Simulation summary

r²SCAN predicts that Sr3BaNa8 (P3m1) has a plasma energy of 3.11 eV, a √⟨v_F²⟩ of 4.72 ×10⁵ m/s, a bulk resistivity × electron mean free path of 26.2 ×10⁻¹⁶ Ω m², a minimum plasma frequency of 2.37 eV, a largest principal plasma frequency of 3.42 eV and a best-axis ρλ of 21.9 ×10⁻¹⁶ Ω m².
r²SCAN predicts that Pt8Sc (I4/mmm) has a plasma energy of 5.96 eV, a √⟨v_F²⟩ of 4.43 ×10⁵ m/s, a bulk resistivity × electron mean free path of 7.19 ×10⁻¹⁶ Ω m², a minimum plasma frequency of 5.84 eV, a largest principal plasma frequency of 6.21 eV and a best-axis ρλ of 6.66 ×10⁻¹⁶ Ω m².